formula & space group & system & functional & remark & Voronoi atomic spin population ρ [electrons] & net p-electron spin within the atom's projector augmented-wave sphere [electrons] & atomic d spin population ρ$_d$ (PAW sphere) [electrons] \\
\hline
ordered Hf$_{0.5}$Zr$_{0.5}$O$_2$ & Pc, no. 7 & yttrium-on-hafnium substitution, polar orthorhombic phase, Hf and Zr in alternate (001) planes, charge 0, spin 1/2, about C1 symmetry, nucleus: Hf with 7 O at 2.09 to 2.21 Å, 2.13 Å from the atom with the most spin & HSE06 & a lower, rearranged state exists; the defect's images may have set the spin's place & -0.009 & -0.001 & -0.009 \\